| formula | space group | system | method | remark | result |
|---|---|---|---|---|---|
| S8 Sn3 Ti1 | No. 156 | neutral vacancy on the S sublattice (VS) (site 1 of 8), 48-atom cell | LDA | doubtful: the moment doesn't fit the electron count, so bands are partly filled on this k-mesh | calculated max. energy gap near EF 0.540 eV; calculated energy of the lowest unoccupied state relative to the highest occupied state 0.000 eV |
| Co2 Ga1 Nb2 Sb1 | No. 122 | substitutional Ta on the Nb site (TaNb), 1 in 8 | HSE06 | - | calculated max. energy gap near EF 1.274 eV; calculated energy of the lowest unoccupied state relative to the highest occupied state 1.274 eV |
| Al1 As2 Na3 | No. 72 | substitutional Se on the As site (SeAs), 1 in 16 | DD-r²SCANH | - | calculated max. energy gap near EF 1.442 eV; maximum local spin moment 0.013 μB |
| C2 Cu1 Rb1 | No. 131 | substitutional Ge on the C site (GeC), 1 in 16 | HSE06 | - | calculated max. energy gap near EF 2.093 eV; calculated energy of the lowest unoccupied state relative to the highest occupied state 2.093 eV |